Computed values

ωB97M-V/SMD//B3LYP-D4 gives Si-O bond breaking by aqueous HF/HCl etchant in the Si(CH₃)(OH)₂-OSi(OH)₃ cluster model of low-k carbon-doped oxide (associative reaction path, 1 M etchant as a preformed complex, 3 added explicit waters) (remark: this method missed its lab check) a ΔG‡ at 25 °C (maximum rise in G from the reactants or any prior minimum) of 42.3 kJ/mol and a log₁₀(k_TST/s⁻¹) per bond (25 °C, [preassociated etchant] = 1 M) of 5.4.

r2SCAN-D4/SMD//B3LYP-D4 predicts that Si-Ge bond breaking by acid hydrolysis (H₃O⁺, aqueous) in the SiH(OH)₂-GeH₃ cluster model of SiGe (explicit solvation by 3 extra waters, 1 molar etchant, direct channel, not via an adduct) (remark: this method missed its lab check; probably too high, as the hydronium must stay beside the bond; ωB97M-V's barriers for Ge and SiGe are far above those from measured etch rates) has a ΔG‡ at 25 °C (maximum rise in G from the reactants or any prior minimum) of 114.6 kJ/mol and a log10 of the reaction rate per bond in 1/s from the Eyring equation at 25 °C with 1 M etchant of -7.3.

LC-ωPBE-D3(BJ)/SMD//B3LYP-D4 gives the aqueous cleavage of the Si-Sb bond of SiF3-SbH2 (a cluster model of antimony-doped silicon) by F⁻ (associative attack at 1 molar etchant, with 3 more water molecules included explicitly) (remark: this method missed its lab check; rough, as its top isn't a saddle) a ΔG‡ at 25 °C (maximum rise in G from the reactants or any prior minimum) of 38.4 kJ/mol and a log10 of the reaction rate per bond in 1/s from the Eyring equation at 25 °C with 1 M etchant of 6.1.

ωB97M-V/C-PCM//B3LYP-D4 predicts that Si-O bond breaking by H₃PO₄(aq) in SiO₂ modeled as a SiF₃-OSi(OH)₃ cluster (1 further explicit water, 1 mol/L etchant, associative path other than the lowest one found) (remark: this method missed its lab check; rough, as a constrained structure stands in for a saddle) has a ΔG‡ at 25 °C (maximum rise in G from the reactants or any prior minimum) of 50.0 kJ/mol.

ωB97M-V/SMD//B3LYP-D4 gives the aqueous oxidation of the Si-Si bond of Si(OH)3-SiH2BH3⁻ (a cluster model of boron-doped silicon) by peracetic acid (stepwise oxidative pathway, 1 M etchant, 3 added explicit waters) (remark: this method missed its lab check) a ΔG‡ at 25 °C (maximum rise in G from the reactants or any prior minimum) of 89.6 kJ/mol, a log10 of the reaction rate per bond in 1/s from the Eyring equation at 25 °C with 1 M etchant of -2.9 and a per-bond log_10(k_TST/L mol⁻¹ s⁻¹) at 25 °C in the dilute limit of -2.9.

LC-ωPBE-D3(BJ)/SMD//B3LYP-D4 gives OH⁻-mediated Si–O bond scission in aqueous SiF₃-OHf(OH)₃ (a molecular model of hafnium silicate) (associative attack at 1 molar etchant, with 3 more water molecules included explicitly) (remark: this method missed its lab check; the metal has fewer neighbors than in many solids, so may react far more easily than its film; the metal may hold too few waters; forms with a further bridge, which can be much lower, were left out) a ΔG‡ at 25 °C (maximum rise in G from the reactants or any prior minimum) of 45.1 kJ/mol and a log10 of the reaction rate per bond in 1/s from the Eyring equation at 25 °C with 1 M etchant of 4.9.

ωB97M-V/SMD//B3LYP-D4 predicts that the aqueous oxidation of the Si-Si bond of SiH-Si under the dimer of a nine-atom cage cut from Si(100) and capped with H (a cluster model of silicon) by peracetic acid (stepwise oxidative pathway, 1 M etchant, 3 added explicit waters) (remark: this method missed its lab check) has a ΔG‡ at 25 °C (maximum rise in G from the reactants or any prior minimum) of 108.4 kJ/mol, a log10 of the reaction rate per bond in 1/s from the Eyring equation at 25 °C with 1 M etchant of -6.2 and a per-bond log_10(k_TST/L mol⁻¹ s⁻¹) at 25 °C in the dilute limit of -6.2.

PBE0-D3(BJ)/SMD//B3LYP-D4 predicts that the aqueous oxidation of the Si-H bond of SiF3-H by peracetic acid with HF (explicit solvation +3 H2O, 1 M etchant, components pre-bound, alternative to the lowest path located, stepwise oxidation) (remark: this method missed its lab check) has a ΔG‡ at 25 °C (maximum rise in G from the reactants or any prior minimum) of 55.8 kJ/mol.

LC-ωPBE-D3(BJ)/SMD//B3LYP-D4 predicts that the aqueous cleavage of the In-O bond of In(OH)2(H2O)-OZn(OH)(H2O)2 (a cluster model of an oxide of In, Ga, Zn or Sn, such as IGZO or ITO) by F⁻ (with 3 extra explicit water molecules and 1 M etchant, route where the new group first attaches to the metal) (remark: this method missed its lab check; the metal has fewer neighbors than in many solids, so may react far more easily than its film; the metal may hold too few waters; ωB97M-V's barriers on metals are below measured ones; forms with a further bridge, which can be much lower, were left out) has a ΔG‡ at 25 °C (maximum rise in G from the reactants or any prior minimum) of 33.3 kJ/mol and a log10 of the reaction rate per bond in 1/s from the Eyring equation at 25 °C with 1 M etchant of 7.0.

ωB97M-V/SMD//B3LYP-D4 predicts that H₃PO₄-assisted hydrolysis of the Si–N bond in the silicon nitride cluster model SiF₃-NHSiF₃ in aqueous solution (associative attack at 1 molar etchant, with 3 more water molecules included explicitly) (remark: this method missed its lab check; ωB97M-V's Si-N barriers are far below those from measured etch rates) has a ΔG‡ at 25 °C (maximum rise in G from the reactants or any prior minimum) of 44.9 kJ/mol and a log10 of the reaction rate per bond in 1/s from the Eyring equation at 25 °C with 1 M etchant of 4.9.

LC-ωPBE-D3(BJ)/SMD//B3LYP-D4 predicts that the aqueous cleavage of the Si-Si bond of SiF-Si at a corner of a ten-atom cage cut from silicon and capped with H, as on a (111) face (a cluster model of silicon) by acid hydrolysis with H3O⁺ (associative pathway, second alternative to the lowest one located, 3 additional explicit waters, etchant concentration 1 mol/L) (remark: this method missed its lab check; a structure keeps a stray imaginary mode; probably too high, as the hydronium must stay beside the bond) has a ΔG‡ at 25 °C (maximum rise in G from the reactants or any prior minimum) of 184.1 kJ/mol.

r2SCAN-D4/SMD//B3LYP-D4 predicts that SiH₃-SiH₃ + H2O in water, Si-Si bond cleavage (cluster model of silicon) (alt. to lowest path found, direct mechanism with no adduct intermediate, pure H₂O, 2 additional explicit H₂O) (remark: this method missed its lab check) has a ΔG‡ at 25 °C (maximum rise in G from the reactants or any prior minimum) of 152.0 kJ/mol.

PBE0-D3(BJ)/SMD//B3LYP-D4 gives Hf-O bond breaking by HCl(aq) in HfO₂ modeled as a HfF₃-OHf(OH)₃ cluster (with 3 extra waters treated explicitly, 1 mol L⁻¹ preassembled etchant, metal first coordinates the incoming group) (remark: this method missed its lab check; the metal has fewer neighbors than in many solids, so may react far more easily than its film; the metal may hold too few waters; ωB97M-V's barriers on metals are below measured ones; forms with a further bridge, which can be much lower, were left out) a ΔG‡ at 25 °C (maximum rise in G from the reactants or any prior minimum) of 58.4 kJ/mol and a log₁₀(k_TST/s⁻¹) per bond (25 °C, [preassociated etchant] = 1 M) of 2.6.

ωB97M-V/C-PCM//B3LYP-D4 predicts that HF-induced splitting of MoO₂(OH)-OMoO₂OH (MoO₃ model cluster) at its Mo–O bond with H₃O⁺ as co-reactant under aqueous conditions (1 M preassembled etchant plus 3 more explicit water molecules, initial binding of the incoming ligand at the metal, not the lowest channel identified) (remark: this method missed its lab check; the metal has fewer neighbors than in many solids, so may react far more easily than its film; the metal may hold too few waters; ωB97M-V's barriers on metals are below measured ones; forms with a further bridge, which can be much lower, were left out) has a ΔG‡ at 25 °C (maximum rise in G from the reactants or any prior minimum) of 42.3 kJ/mol.

ωB97M-V/C-PCM//B3LYP-D4 predicts that the aqueous oxidation of the Ge-Si bond of Ge(SiH3)3-SiH3 (a cluster model of SiGe) by ClO⁻ (3 further explicit waters, etchant at 1 mol/L, an alternative to the lowest path found, one-step oxidation) (remark: this method missed its lab check; only the oxidant's O transfer was searched, and its Cl transfer may be much faster; ωB97M-V's barriers for Ge and SiGe are far above those from measured etch rates) has a ΔG‡ at 25 °C (maximum rise in G from the reactants or any prior minimum) of 53.4 kJ/mol.

ωB97M-V/C-PCM//B3LYP-D4 predicts that the aqueous oxidation of the Ge-Si bond of GeH(OH)2-SiH3 (a cluster model of SiGe) by ClO⁻ (3 further explicit waters, etchant at 1 mol/L, multistep oxidation) (remark: this method missed its lab check; only the oxidant's O transfer was searched, and its Cl transfer may be much faster; ωB97M-V's barriers for Ge and SiGe are far above those from measured etch rates) has a ΔG‡ at 25 °C (maximum rise in G from the reactants or any prior minimum) of 41.4 kJ/mol and a log10 of the reaction rate per bond in 1/s from the Eyring equation at 25 °C with 1 M etchant of 5.5.